Simulation summary

When orthorhombic MgZnTe<sub>2</sub> (Pmn2<sub>1</sub>) is calculated with HSE06, with r2SCAN's spin-orbit correction, the calculated bandgap of the PV cell absorber is 2.45 eV.
When Li2BiS3 (P-1) is calculated with r2SCAN, the total magnetic moment per atom is 0.0 μ_B/atom.